Within rev-vdW-DF2, O abstraction from N₂O* forming N₂* and O* on Rh(111) functionalized with 1.9 acac per nm² (1.57 nm² cell, acac: acetylacetonate) (remark: this method missed its lab check on clean surfaces' barriers; the clean surface's cell may differ in width) is found to have a transition-state energy relative to that on the clean surface, both referenced to the gas phase of -0.15 eV.
the reaction MoCl₄* + B* → MoCl₃* + BCl* on Mo(321) precovered with 16.2 B per nm² (A = 1.11 nm²) was studied in r2SCAN+rVV10//rev-vdW-DF2 (remark: the same calculation in rev-vdW-DF2 missed its lab check on clean surfaces' barriers; the search may have missed a lower arrangement of the layer; only an estimate, as no saddle converged), where its transition-state energy relative to that on the clean surface, both referenced to the gas phase equals 2.23 eV.
Within r2SCAN+rVV10//rev-vdW-DF2, the reaction CH3OH* → CH3O* + H* on Ru(0001) precovered with 2.9 tmm per nm² (1.02 nm² cell, tmm: trimethylenemethane) (remark: the same calculation in rev-vdW-DF2 missed its lab check on clean surfaces' barriers; it binds differently on the clean surface) is found to have a transition-state energy relative to that on the clean surface, both referenced to the gas phase of 0.53 eV.